Computed values

low-density amorphous InGaZnO4 (5.24 g/cm³), O atom (bonded to 2 In, 1 Ga and 1 Zn at 1.83 to 2.35 Å), defect-free, melt-quenched sample 3 by HSE06 on r2SCAN geometries (remark: such values missed their lab check; a learned potential made the glass) → oxygen-17 quadrupolar coupling C_Q -2.28 MHz